| crystal | symmetry | case | method | result |
|---|---|---|---|---|
| orthorhombic LaYCuGe | Amm2, #38 | - | HSE06 | softest optical mode frequency at q = 0 (negative if unstable) 99.44 cm⁻¹ |
| chalcopyrite CdSnAs₂ | - | - | LDA | softest optical mode frequency at q = 0 (negative if unstable) 41.74 cm⁻¹ |
| tetragonal LiIn₂PS₂ | I4̄m2, #119 | - | PET-OMat-S (machine-learned potential) | softest optical mode frequency at q = 0 (negative if unstable) 60.48 cm⁻¹; average κL at room temperature 14.09 W/mK; κL (⊥ c, 300 K) 18.39 W/mK; Tr(κL)/3 at room temperature with zero isotopic mass variance 14.20 W/mK |
| rhombohedral Sn₂ZrSe₆ | R3̄, #148 | -1.2% biaxial strain in the (0001) plane | rVV10 | softest optical mode frequency at q = 0 (negative if unstable) -32.74 cm⁻¹ |